DFT results

compound & space group & system & functional & remark & result \\
\hline
barium titanate & No. 38 & uniaxial [001] strain of +1.5% & rigid-ion Morse (force field) & doubtful & total energy per atom referenced to zero strain 2.008 meV per atom; uniaxial normal stress (compression negative) 3.319 GPa \\
Co$_{2}$AgPd & No. 10 & nonmagnetic calculation & GGA-PBE & - & electronic density of states near the Fermi level (within about 0.4 eV) 2.087 states/eV per atom \\
ordered PtGe$_{0.5}$Si$_{0.5}$ & No. 31 & (010) plane strained biaxially by +2% & SevenNet-l3i5 (machine-learned potential) & - & total energy per atom referenced to zero strain 4.638 meV per atom; average of the two in-plane principal stresses (tension taken as positive) 2.413 GPa \\
lithium hexafluoromanganate(IV) & No. 163 & - & GGA-PBE & - & largest local magnetic moment (spin contribution) 2.719 Bohr magnetons \\
TaCoNiSi$_{2}$ & No. 119 & - & GGA-PBE & doubtful: it includes the strain energy of another functional's geometry & formation enthalpy -0.47 eV/atom \\
ordered Ga$_{0.8}$Al$_{0.2}$Sb & No. 82 & - & GGA-PBEsol & - & volume per atom 28.7 Å³ per atom \\
ordered W$_{0.5}$Mo$_{0.5}$SeTe & No. 156 & (0001) plane strained biaxially by -0.5% & optB88-vdW & - & volume per atom 23.8 Å³ per atom \\
TlGaSSe & No. 187 & uniaxial [1-100] strain of -2% & PBE+D3(BJ) & - & calculated bandgap energy 0.00 eV \\
ordered Si$_{0.5}$Ge$_{0.5}$ & No. 24 & - & PET-OMat-S (machine-learned potential) & - & bulk modulus B 72 GPa \\
TaNb$_{2}$VO$_{10}$ & No. 6 & pressure: 8 GPa & PET-MAD-S 1.6 (machine-learned potential) & - & volume per atom 12.9 Å³ per atom \\
hexagonal close-packed ruthenium & - & pressure: 2.5 GPa & GGA-PBE & - & electronic density of states near the Fermi level (within about 0.2 eV) 0.834 states/eV per atom; mean carrier speed at the Fermi energy 6.339 10⁵ m/s \\
antimony selenoiodide & No. 62 & - & PBEsol+D3(BJ) & - & conduction-band effective mass 0.24 m_0 \\